First-principles data

According to DFT (PBEsol), MgTa3C4 in I4/mmm has a volume per atom of 11 Å³ per atom.
According to r2SCAN meta-GGA, NaLi2AlF6 in I41/acd has an E_f of -3.4 eV/atom.
According to r2SCAN meta-GGA, PdTl4Pb3 in I4/m has an E_f of -0.1 eV/atom.
According to r2SCAN meta-GGA, CoNiB2 in Pmn21 has a crystal density of 7.46 g/cm³, a decomposition energy ΔEd (compound minus competing phases) of 3 meV atom⁻¹, an energy of cohesion of 5.70 eV/atom and a DOS at EF of 0.39 per eV per atom.
At the HSE06 hybrid DFT level, Li3OF in R3c shows a calculated smallest valence-to-conduction band separation at the same k-point of 6.70 eV.
According to r²SCAN+rVV10, Rb3MoBr6 in R-3c has a crystal density of 3.89 g/cm³, a decomposition energy ΔEd (compound minus competing phases) of 13 meV atom⁻¹ and an energy of cohesion of 3.26 eV/atom.
At the r²SCAN+rVV10 level, KMg2Cd2P3 in R-3m shows a magnetic moment per atom of 0.0 μB per atom.
According to r2SCAN meta-GGA, Mn3Ti3O8 in R-3m has a calculated VBM–CBM gap of 0.0 eV.
At the r2SCAN meta-GGA level, Ba2TiNbO6 in Fm-3m shows a crystal density of 6.40 g/cm³, a decomposition energy ΔEd (compound minus competing phases) of -4 meV atom⁻¹, an energy of cohesion of 6.50 eV/atom and a DOS at EF of 0.23 per eV per atom.
According to r²SCAN+U, AgFe2OF5 in Amm2 has an E_f of -2.1 eV/atom.
According to r²SCAN+U, Ca2FeClF6 in P4/mmm has a crystal density of 2.43 g/cm³ and a decomposition energy ΔEd (compound minus competing phases) of 193 meV atom⁻¹.
According to DFT (PBE), BaCeN2 in P63/mmc has a magnetic moment per atom of 0.0 μB per atom.
According to r2SCAN meta-GGA, KMnO2 in C2/m has a spin polarisation of the current along its most favourable direction of 0.0 %, a largest altermagnetic splitting between spin-up and spin-down bands of 0.00 eV and an avg. altermagnetic splitting ΔE_avg of 0.000 eV.
At the r2SCAN meta-GGA level, Mn3SiC in Cmcm shows a crystal density of 6.24 g/cm³, a decomposition energy ΔEd (compound minus competing phases) of -1 meV atom⁻¹, an energy of cohesion of 4.63 eV/atom and a DOS at EF of 0.35 per eV per atom.
At the DFT (PBE) level, Rh2Te in Fm-3m shows an E_f of -0.2 eV/atom.
According to r2SCAN meta-GGA, Sc2BeSi3 in P6/mmm has a magnetic moment per atom of 0.0 μB per atom.
At the r2SCAN meta-GGA level, PbAlO3 in R3 shows a B0 of 155 GPa.
At the HSE06 hybrid DFT level, Ba2Sb in I4/mmm shows a calculated VBM–CBM gap of 0.0 eV.
According to r2SCAN meta-GGA, Mn5Ge3B in P63/mcm has a magnetic moment per atom of 1.5 μB per atom.
Experimentally, SrRu2O6 (P-31m) has a Néel temperature of 560 K. At the r²SCAN fit to orders, Monte Carlo level, SrRu2O6 in P-31m (transition: Néel) shows a Néel point from a spin-model fit to magnetic orders of 386 K.
According to the Bethe-Salpeter equation (on r²SCAN's bands), Cs2CuVS4 in Fddd (gap: HSE06) has a BSE binding energy of the lowest singlet exciton of 1.182 eV and a singlet–triplet exchange splitting of the lowest exciton of 115.3 meV.
According to HSEsol, Na2CdSnS4 in I-4 has a magnetic moment per atom of 0.0 μB per atom.
According to r2SCAN meta-GGA, LaPdGe2 in Cmcm has a shear modulus of 42.2 GPa and a tensile modulus of 111 GPa.
According to PBEsol, Reuss's bound at 300 K, KLiMg2H6 in P-31m has a Reuss-averaged bulk modulus at 300 K (PBEsol) of 19 GPa.